At the hybrid DFT (HSE06) level, CaIr2O6 [P-31m] shows a net magnetization of 0.44 μB per atom.